NiSi₂ (nickel disilicide) (Fm-3m, cubic) (fluorite structure, (111)[11-2] shear, other stress components relaxed) was studied in RPBE (remark: the same calculation in r2SCAN missed its lab check), where its τ_ideal (true shear stress, first peak) equals 10.9 GPa.